Calculated properties

When In3Sr2Zn (Pmm2) is calculated with r2SCAN meta-GGA, the interband ε2 (0.5 eV) is 25, the interband ε2 (0.75 eV) is 16, the interband ε2 (1 eV) is 10, the interband ε2 (1.25 eV) is 18, the interband ε2 (1.5 eV) is 23 and the interband ε2 (2 eV) is 16.

We ran r2SCAN meta-GGA on Ir4Rh3 (I4/mmm) and found that its interband ε2 (3 eV) is 16 and its interband ε2 (5 eV) is 4.2.

We ran r2SCAN meta-GGA on RuScSn (I4/mmm) and found that its interband ε2 (0.5 eV) is 24, its interband ε2 (0.75 eV) is 12, its interband ε2 (1 eV) is 19, its interband ε2 (1.25 eV) is 16, its interband ε2 (1.5 eV) is 16 and its interband ε2 (2 eV) is 21.

We ran r2SCAN meta-GGA on C4HfNb5 (C2/m) and found that its interband ε2 (0.5 eV) is 54, its interband ε2 (0.75 eV) is 36, its interband ε2 (1 eV) is 30, its interband ε2 (1.25 eV) is 27, its interband ε2 (1.5 eV) is 27 and its interband ε2 (2 eV) is 20.

We ran r2SCAN meta-GGA on BaRh3Ge6 (Cmcm) and found that its interband ε2 (0.5 eV) is 38, its interband ε2 (0.75 eV) is 21, its interband ε2 (1 eV) is 28, its interband ε2 (1.25 eV) is 22, its interband ε2 (1.5 eV) is 20 and its interband ε2 (2 eV) is 15.

We ran r2SCAN meta-GGA on La2PdRu (Amm2) and found that its interband ε2 (0.5 eV) is 54, its interband ε2 (0.75 eV) is 41, its interband ε2 (1 eV) is 26, its interband ε2 (1.25 eV) is 23, its interband ε2 (1.5 eV) is 33 and its interband ε2 (2 eV) is 21.

When HfRhPdCu (F-43m) is calculated with r2SCAN meta-GGA, the interband ε2 (0.5 eV) is 55, the interband ε2 (0.75 eV) is 34, the interband ε2 (1 eV) is 32, the interband ε2 (1.25 eV) is 29, the interband ε2 (1.5 eV) is 22 and the interband ε2 (2 eV) is 16.

When V4InGeN2 (P-6m2) is calculated with r2SCAN meta-GGA, the interband ε2 (3 eV) is 14 and the interband ε2 (5 eV) is 11.

We ran r2SCAN meta-GGA on Ge2Ru3Sc3Si (P-62m) and found that its interband ε2 (3 eV) is 21 and its interband ε2 (5 eV) is 9.4.

When AuSeTe (P2/c) is calculated with r2SCAN+rVV10, the interband ε2 (0.5 eV) is 44, the interband ε2 (0.75 eV) is 36, the interband ε2 (1 eV) is 38, the interband ε2 (1.25 eV) is 49, the interband ε2 (1.5 eV) is 42 and the interband ε2 (2 eV) is 28.

We ran r2SCAN meta-GGA on Pt6RuZn (P4/mmm) and found that its interband ε2 (0.5 eV) is 80, its interband ε2 (0.75 eV) is 62, its interband ε2 (1 eV) is 60, its interband ε2 (1.25 eV) is 46, its interband ε2 (1.5 eV) is 41 and its interband ε2 (2 eV) is 35.

We ran r2SCAN meta-GGA on CuGaZn (Pnma) and found that its interband ε2 (0.5 eV) is 66, its interband ε2 (0.75 eV) is 45, its interband ε2 (1 eV) is 36, its interband ε2 (1.25 eV) is 24, its interband ε2 (1.5 eV) is 22 and its interband ε2 (2 eV) is 17.

When Ca2Ga4Ni3Rh (P-4m2) is calculated with r2SCAN meta-GGA, the interband ε2 (3 eV) is 8.2 and the interband ε2 (5 eV) is 5.0.

When FeO4Pt (I4_1md) is calculated with r2SCAN+U, the interband ε2 (0.5 eV) is 20, the interband ε2 (0.75 eV) is 16, the interband ε2 (1 eV) is 8.1, the interband ε2 (1.25 eV) is 6.0, the interband ε2 (1.5 eV) is 5.1 and the interband ε2 (2 eV) is 2.6.

When CoRh2V (P4/mmm) is calculated with r2SCAN meta-GGA, the interband ε2 (0.5 eV) is 52, the interband ε2 (0.75 eV) is 54, the interband ε2 (1 eV) is 46, the interband ε2 (1.25 eV) is 51, the interband ε2 (1.5 eV) is 57 and the interband ε2 (2 eV) is 48.

We ran r2SCAN meta-GGA on Ba5LaPt4 (C2/m) and found that its interband ε2 (3 eV) is 7.6 and its interband ε2 (5 eV) is 5.6.

We ran r2SCAN meta-GGA on Rh2SiAs (Pmc21) and found that its interband ε2 (0.5 eV) is 3.7, its interband ε2 (0.75 eV) is 5.7, its interband ε2 (1 eV) is 8.8, its interband ε2 (1.25 eV) is 11, its interband ε2 (1.5 eV) is 16 and its interband ε2 (2 eV) is 18.

When Ag5Mg2 (C2/c) is calculated with r2SCAN meta-GGA, the interband ε2 (0.5 eV) is 92, the interband ε2 (0.75 eV) is 52, the interband ε2 (1 eV) is 39, the interband ε2 (1.25 eV) is 21, the interband ε2 (1.5 eV) is 13 and the interband ε2 (2 eV) is 4.1.

When Fe3Pt (Fm-3m) is calculated with r2SCAN meta-GGA, the interband ε2 (3 eV) is 11 and the interband ε2 (5 eV) is 5.9.

When Y4As3Se (I4/mmm) is calculated with r2SCAN meta-GGA, the interband ε2 (0.5 eV) is 4.5, the interband ε2 (0.75 eV) is 1.2, the interband ε2 (1 eV) is 0.44, the interband ε2 (1.25 eV) is 0.29, the interband ε2 (1.5 eV) is 1.0 and the interband ε2 (2 eV) is 4.9.

We ran r2SCAN meta-GGA on MoSiTi2 (P4/mmm) and found that its interband ε2 (0.5 eV) is 43, its interband ε2 (0.75 eV) is 31, its interband ε2 (1 eV) is 33, its interband ε2 (1.25 eV) is 32, its interband ε2 (1.5 eV) is 29 and its interband ε2 (2 eV) is 30.

We ran r2SCAN meta-GGA on Ca2Pd3Si4Zn (P-4m2) and found that its interband ε2 (0.5 eV) is 64, its interband ε2 (0.75 eV) is 40, its interband ε2 (1 eV) is 25, its interband ε2 (1.25 eV) is 24, its interband ε2 (1.5 eV) is 17 and its interband ε2 (2 eV) is 9.6.

We ran r2SCAN meta-GGA on BaAu4 (I4/mmm) and found that its interband ε2 (0.5 eV) is 16, its interband ε2 (0.75 eV) is 16, its interband ε2 (1 eV) is 33, its interband ε2 (1.25 eV) is 44, its interband ε2 (1.5 eV) is 21 and its interband ε2 (2 eV) is 11.

We ran r2SCAN meta-GGA on Ag3CuY2 (P4mm) and found that its interband ε2 (0.5 eV) is 15, its interband ε2 (0.75 eV) is 10, its interband ε2 (1 eV) is 13, its interband ε2 (1.25 eV) is 19, its interband ε2 (1.5 eV) is 18 and its interband ε2 (2 eV) is 17.

We ran r2SCAN meta-GGA on La4Sc (I4/mmm) and found that its interband ε2 (0.5 eV) is 51, its interband ε2 (0.75 eV) is 43, its interband ε2 (1 eV) is 41, its interband ε2 (1.25 eV) is 43, its interband ε2 (1.5 eV) is 42 and its interband ε2 (2 eV) is 22.

When NScZr (P-6m2) is calculated with r2SCAN meta-GGA, the interband ε2 (0.5 eV) is 52, the interband ε2 (0.75 eV) is 38, the interband ε2 (1 eV) is 34, the interband ε2 (1.25 eV) is 30, the interband ε2 (1.5 eV) is 17 and the interband ε2 (2 eV) is 18.

We ran r2SCAN meta-GGA on AgK2Pd3 (R-3m) and found that its interband ε2 (3 eV) is 7.9 and its interband ε2 (5 eV) is 3.2.

We ran r2SCAN meta-GGA on CrMnZn (Imm2) and found that its interband ε2 (3 eV) is 21 and its interband ε2 (5 eV) is 7.3.

We ran r2SCAN meta-GGA on Zr3N2S (P63/mmc) and found that its interband ε2 (3 eV) is 4.7 and its interband ε2 (5 eV) is 4.3.

When LaSi3Ta (P6_3/mmc) is calculated with r2SCAN meta-GGA, the interband ε2 (0.5 eV) is 27, the interband ε2 (0.75 eV) is 30, the interband ε2 (1 eV) is 15, the interband ε2 (1.25 eV) is 13, the interband ε2 (1.5 eV) is 17 and the interband ε2 (2 eV) is 21.

When InZr (I4_1/amd) is calculated with r2SCAN meta-GGA, the interband ε2 (3 eV) is 14 and the interband ε2 (5 eV) is 9.4.

We ran r2SCAN meta-GGA on Ni2RhSc8 (C2/m) and found that its interband ε2 (0.5 eV) is 53, its interband ε2 (0.75 eV) is 38, its interband ε2 (1 eV) is 30, its interband ε2 (1.25 eV) is 23, its interband ε2 (1.5 eV) is 22 and its interband ε2 (2 eV) is 16.